Simulation summary

With LDA, we obtain for PaNi2OsBe2 (Cmmm, #65) (species: Mg, start: crystal) an energy given off on taking up solid Mg of 0.00 eV per Mg atom and a mass that the first step takes up as Mg of 0.0 %. With r2SCAN+rVV10, we obtain for Cu2O(111) grown on Ba3V2O8(0001) a work of separation of 0.909 J/m², a shortest distance across of 1.90 Å and an interface dipole of 3.29 eV. Calculations on KF(100) deposited on TlCl(110), coincidence cell 2 with r2SCAN+rVV10 with HSE06 band edges yield a valence offset (film less substrate) of -2.60 eV and a conduction offset (film less substrate) of 3.54 eV. With a dielectric-dependent hybrid + SOC, we obtain for the PbTiO3/SrSnO3 interface, (001) orientation, at the in-plane lattice constant of NdScO3 (remark: this method failed a lab check: barrier for electrons) an electron barrier from the first layer into the second of 0.284 eV. With r2SCAN+rVV10, we obtain for TaB2(10-11) grown on MgO(100) (remark: this method failed a lab check: work of separation) a work of separation of 0.964 J/m². With r2SCAN+rVV10 with HSE06 band edges, we obtain for a NiSb(10-11) contact to NaCl(100), coincidence cell 2 (remark: this method failed a lab check: a barrier's change between two metals on one substrate) an electron barrier of 2.25 eV and a hole barrier of 4.44 eV. With r2SCAN, we obtain for YHfN2F (P-3m1) a density of 8.11 g/cm³, an energy above competing phases of 90 meV/atom and a cohesive energy of 6.72 eV/atom. Calculations on TaVCr (P4122, #91) with PBEsol yield a density of 11.21 g/cm³, an energy above competing phases of -17 meV/atom and a states at Fermi level of 0.48 per eV per atom. With r2SCAN+rVV10 with HSE06 band edges, we obtain for an In(110) contact to RbI(110), coincidence cell 3 (remark: this method failed a lab check: a barrier's change between two metals on one substrate) an electron barrier of 2.05 eV and a hole barrier of 2.56 eV. With r2SCAN+rVV10 with HSE06 band edges, we obtain for Ge(100) deposited on MgSiN2(100) a valence offset (film less substrate) of 2.42 eV and a conduction offset (film less substrate) of -2.50 eV. With r2SCAN+rVV10 with HSE06 band edges, we obtain for an Os(0001) contact to TiO2(101) [P42/mnm] (remark: this method failed a lab check: a barrier's change between two metals on one substrate) an electron barrier of 1.00 eV and a hole barrier of 2.37 eV. With r2SCAN, we obtain for Ba3TiO5 (R3c, #161) a volume of 18.5 Å³/atom. Calculations on W-ended WC(0001) with a Mo(110) overlayer with r2SCAN+rVV10 yield a work of separation of 6.15 J/m², a work of adhesion (at most twice the metal's surface energy) of 6.15 J/m², a contact angle of 34.5 degrees and a spacing of 2.33 Å. With r2SCAN+rVV10, we obtain for YH2(111) grown on CaF2(111), coincidence cell 2 a shortest distance across of 2.25 Å and an interface dipole of 1.45 eV. Calculations on the PbZrxTi1−xO3 (x = 0.5)/SrSnO3 interface, (001) orientation, at the in-plane lattice constant of BaSnO3 with a dielectric-dependent hybrid + SOC (remark: this method failed a lab check: barrier for electrons) yield an electron barrier from the first layer into the second of -0.548 eV. Calculations on Pm-3m ScPt(110) on P63/mmc InGaO3(10-12) with r2SCAN+rVV10 yield a shortest distance across of 1.94 Å and an interface dipole of -1.74 eV. Calculations on CuAlTe2(001) deposited on AgGaS2(101) with r2SCAN+rVV10 with HSE06 band edges yield a valence offset (film less substrate) of 0.999 eV and a conduction offset (film less substrate) of 0.839 eV. With r2SCAN, we obtain for a-Al2O3 covered by Y3Au (remark: a learned potential made the glass; this method failed a lab check: effective work function on HfO₂) an effective work function of 3.34 eV. With r2SCAN, we obtain for Sc6Al2N (Fm-3m, #225) (remark: the magnetic order is undecided) a largest atomic moment of 0.06 μB, a magnetisation of 0.06 T, a size of the spin polarisation at Fermi level of 2 % and a lead of parallel spins over the best other order of 1 meV per magnetic atom. Calculations on CaSO4(010) grown on monoclinic HfZrO4(001) [ferroelectric hafnia (100)] with r2SCAN+rVV10 yield a work of separation of 0.821 J/m², a shortest distance across of 2.36 Å and an interface dipole of -0.522 eV. Calculations on TaAs(001) grown on CaTiO3(010) with r2SCAN+rVV10 yield a shortest distance across of 2.04 Å and an interface dipole of 0.295 eV. With r2SCAN+rVV10, we obtain for AlGaN2(010) [wurtzite (10-10)] grown on Al4CO4(110) a work of separation of 1.42 J/m², a shortest distance across of 1.96 Å and an interface dipole of -0.888 eV. Calculations on SnO2(110) deposited on Ga2AsP(100) [zincblende (110)] with r2SCAN+rVV10 with HSE06 band edges yield a valence offset (film less substrate) of -2.74 eV and a conduction offset (film less substrate) of -1.65 eV. Calculations on Cu2O(111) grown on hexagonal MoTe2(0001) with r2SCAN+rVV10 yield a work of separation of 0.692 J/m², a shortest distance across of 2.58 Å and an interface dipole of 0.556 eV. With HSE06 + SOC, we obtain for In0.125Ga0.875Sb/AlAs0.3125Sb0.6875 on In0.75Ga0.25As(001) an electron barrier from the first layer into the second of 0.215 eV, a hole barrier from the first layer into the second of 0.729 eV, a calculated first layer's gap of 0.531 eV and a calculated second layer's gap of 1.48 eV. Calculations on the Cd(0001)/ML Sb2Te3 junction with r2SCAN+rVV10 with HSE06 band edges (remark: this method failed a lab check: a barrier's change between two contacts, against spectra) yield an electron barrier of -0.308 eV and a hole barrier of 1.04 eV. With r2SCAN, we obtain for LiCa2YZr2Ti2O12 (P42, #77) a formation energy of -3.45 eV/atom. With PBEsol, we obtain for the (101) surface of TaCoSi (Pnma) (no spin) a surface energy of 3.16 J/m2. With r2SCAN+rVV10 with HSE06 band edges, we obtain for a Mo2B(001) contact to TbN(100) (remark: this method failed a lab check: a barrier's change between two metals on one substrate; 4f levels left out) an electron barrier of -0.236 eV and a hole barrier of 0.965 eV. Calculations on CaY6Te8 (Fm-3m, #225) with r2SCAN+rVV10 yield a volume of 30.7 Å³/atom. Calculations on Fm-3m KCl(100) on F-43m TbNiSb(110), fit 3 with r2SCAN+rVV10 yield a work of separation of 0.538 J/m², a shortest distance across of 2.83 Å and an interface dipole of -1.44 eV. With r2SCAN, we obtain for a (105) slab of ZrCo2Si2 (I4/mmm, #139) (no spin) a work function of 4.14 eV.